Simulation summary

PBEsol gives Ti substituting for Si at the coincidence interface of C54 TiSi2(001) with N-terminated wurtzite AlN(000-1) (one antisite atom per 0.79 nm², matched at 4:9 surface cells, rotated by 0.1°, AlN strained by 2.5% and 1.9%, with a the shortest axis and c the longest) (remark: not checked against measurements; an idealized interface, with no sites tried inside the AlN) a segregation energy from a substitutional site in bulk TiSi2 (negative if bound) (most stable site) of -2.27 eV.
r2SCAN gives substitutional Mo on Si sites at the (113) twin boundary of C54-TiSi2 (one solute atom per 0.72 nm², with a the shortest axis and c the longest) (remark: not checked against measurements) a segregation energy from a substitutional site in bulk TiSi2 (negative if bound) (most stable site) of -1.92 eV.
r2SCAN predicts that the W_Ti substitutional defect at the coherent heterointerface of C54 TiSi2(001) and α-quartz SiO2(0001) (O-terminated) (substituting on the most open Ti site, one solute atom per 0.59 nm², matched at 1:1 surface cells, rotated by 0.1°, SiO2 strained by -2.9% and -3.4%, with a the shortest axis and c the longest) (remark: not checked against measurements; an idealized interface, with no sites tried inside the SiO2) has a segregation energy from a substitutional site in bulk TiSi2 (negative if bound) of 0.66 eV.
r2SCAN+rVV10 gives the Si→Co substitution at the coincident-site-lattice interface of C54 TiSi2(001) and two-layer graphene (substituting for Si 3.8 Å from the interface plane, one solute atom per 0.59 nm², matched at 1:4 surface cells, rotated by 0.1°, graphene strained by -2.8% and -3.4%, with a the shortest axis and c the longest) (remark: not checked against measurements; an idealized interface, with no sites tried inside the graphene) a segregation energy from a substitutional site in bulk TiSi2 (negative if bound) of -0.90 eV.